O4 W1 Y1 (space group Cmmm), (010) biaxial strain, ε = +3% | DFT-LDA | density of electronic states g(E) within roughly 0.2 eV on either side of the Fermi level: 0.411 states/eV per atom | energy difference ΔE with respect to the unstrained lattice: 37.01 meV per atom | mean biaxial stress (tension positive): 14.98 GPa
BaGe2 (space group P6/mmm) | WC | density of electronic states g(E) within roughly 0.2 eV on either side of the Fermi level: 0.518 states/eV per atom
Au2 Ca2 Cd3 (space group C2/m) | BEEF-vdW | density of electronic states g(E) within roughly 0.2 eV on either side of the Fermi level: 0.447 states/eV per atom
Nb2 Pd1 S6 (space group C2/m), uniaxially strained by +2% along [010] | rVV10 | density of electronic states g(E) within roughly 0.2 eV on either side of the Fermi level: 0.139 states/eV per atom | energy difference ΔE with respect to the unstrained lattice: 3.605 meV per atom | uniaxial stress σ (positive in tension): 2.975 GPa
face-centered cubic aluminum, shear strain of +2.25% between the [001] and [110] directions | PBEsol+D3(BJ) | density of electronic states g(E) within roughly 0.2 eV on either side of the Fermi level: 0.374 states/eV per atom | avg. Fermi velocity v<sub>F</sub>: 14.72 10⁵ m/s | energy difference ΔE with respect to the unstrained lattice: 1.327 meV per atom | τ<sub>shear</sub>: 1.292 GPa
α-tantalum hemicarbide (space group P-3m1) | HSEsol | density of electronic states g(E) within roughly 0.2 eV on either side of the Fermi level: 0.192 states/eV per atom
Ni5 Zn1 (space group Cmmm) | optB86b-vdW | density of electronic states g(E) within roughly 0.2 eV on either side of the Fermi level: 1.239 states/eV per atom | spin polarization near the Fermi level: -57.33 % | maximum local spin moment: 0.418 μB
Al3 As3 B1 Sb1 (space group P3m1) | TASK | density of electronic states g(E) within roughly 0.2 eV on either side of the Fermi level: 0.045 states/eV per atom
Co1 Ta1 (space group P4/nmm) | SCAN+rVV10 (remark: doubtful: a missing or small moment may come from starting with too little spin, or none) | density of electronic states g(E) within roughly 0.2 eV on either side of the Fermi level: 1.154 states/eV per atom | avg. Fermi velocity v<sub>F</sub>: 2.800 10⁵ m/s
Ca1 Fe4 La1 Si4 (space group P4/mmm), constrained to the CaLaFe<sub>4</sub>Ge<sub>4</sub> lattice | r²SCAN | density of electronic states g(E) within roughly 0.2 eV on either side of the Fermi level: 0.865 states/eV per atom | VRH shear modulus G: 48.65 GPa | polycrystalline Young's modulus (Hill): 110.2 GPa | elastic stiffness c11: 160.5 GPa | elastic stiffness c12: 20.02 GPa | elastic stiffness c13: 21.01 GPa
Fe4 Ir1 Ti1 (space group F-43m), uniaxially strained by -1.2% along [001] | vdW-DF-cx | density of electronic states g(E) within roughly 0.2 eV on either side of the Fermi level: 1.199 states/eV per atom | spin polarization near the Fermi level: -9.00 % | maximum local spin moment: 1.643 μB
Au6 Ga1 Zn1 (space group Cmmm), shear strain of +0.75% between the [010] and [100] directions | r²SCAN | density of electronic states g(E) within roughly 0.2 eV on either side of the Fermi level: 0.276 states/eV per atom | energy difference ΔE with respect to the unstrained lattice: 0.103 meV per atom | τ<sub>shear</sub>: 0.251 GPa